{"compound": "WO3(001) (monoclinic, clean surface)", "system": "ordered monolayer of the carboxylic acid C19H38O2 (R-COOH → RCOO* + H*, R = octadecyl, H* on a surface anion), 1.84 molecules per square nanometre, with 1 in the computational cell", "method": "rev-vdW-DF2", "remark": "this kind of calculation missed its lab check; such changes were mostly too negative; protons moved, so the layer isn't quite the equation's product", "Φ_coated − Φ_uncoated (step in E_vac at zero band bending) [eV]": -1.29}
{"compound": "the aqueous reaction HF + SiH(OH)(NH2)(SiH3) → SiF(OH)(NH2)(SiH3) + H2", "system": "undissociated molecules at 1 mol/L in pure water, no explicit solvent", "method": "ωB97M-V/SMD//B3LYP-D4", "remark": "checked against only a few measurements; the continuum hydrates HF too weakly", "Gibbs free energy change for the reaction at 25 °C [kJ mol⁻¹]": -125.7, "ΔE_rxn (electronic) [kJ mol⁻¹]": -120.5}
{"compound": "gaseous Ru(dmpd)2", "system": "name: bis(2,4-dimethylpentadienyl)ruthenium", "method": "r²SCAN-D4//ωB97X-D3(BJ)", "remark": "not checked against measurements; the ion is at best metastable", "AEA (anion rearranges) [eV]": -0.11, "vertical detachment energy of the isomerized anion [eV]": 1.27}
{"compound": "zinc blende AlN with Ca on 8.33% of the cation sites and Ta on 4.17% of the cation sites", "system": "stress-free, one quasi-random Al42Ca4Ta2N48 cell", "method": "r²SCAN+rVV10", "average effective coordination number of Al": 3.9, "mean bond length around Al [Å]": 1.899, "average effective coordination number of Ta": 4.0, "mean bond length around Ta [Å]": 1.944, "average effective coordination number of Ca": 4.0, "mean bond length around Ca [Å]": 2.236}
{"compound": "bare tetragonal W2N(001), of the β-Mo2N type", "system": "RuO4 adsorbed, lateral cell area 1.46 nm², under 10 Pa of gas", "method": "transition-state theory on r²SCAN+rVV10", "remark": "not checked against measurements; the slab has a lower form", "log10(equilibrium coverage) of the molecularly adsorbed species at 250 °C, as a fraction of sites and with reactions neglected": 0.0}
{"compound": "loss of H from the side group of cyclo[C(CH(CH3)2)CHCC(CH3)(O)CHCH]* to the surface, giving cyclo[C(CH(CH2)(CH3))CHCC(CH3)(O)CHCH]* + H*, on Ru(10-15)", "method": "RPBE//rev-vdW-DF2", "remark": "not checked against measurements", "reaction energy at infinite separation of the adsorbed species [eV]": -0.31}
{"compound": "AlMeCl2 adsorbed on hydroxylated monoclinic HfO2(-111), with 2.3 terminal OH and 2.3 bridging OH per nm²", "system": "molecular adsorption, coverage 0.76 nm⁻²", "method": "r²SCAN+rVV10", "remark": "a bond of the surface opens", "deformation energy of the surface [eV]": 2.22, "adsorbate distortion energy [eV]": 2.46, "adsorbate-slab interaction energy, excluding deformation energies [eV]": -7.90, "dispersion component of the adsorption energy from the nonlocal correlation functional [eV]": -0.45}
{"compound": "amorphous Ta2O5 with 4.7 OH per nm²", "system": "reaction BuPO3H2 → O2P(OH)Bu* + H* (by O-H scission; BuPO3H2 = butylphosphonic acid), 1.27 nm² cell", "method": "optB88-vdW//r²SCAN+rVV10", "remark": "r2SCAN+rVV10 missed its lab check on barriers; one patch of a glass that a learned potential made; the slab has a lower form", "activation barrier from the adsorbed state [eV]": 0.27, "transition-state energy relative to the separated reactants [eV]": -1.98}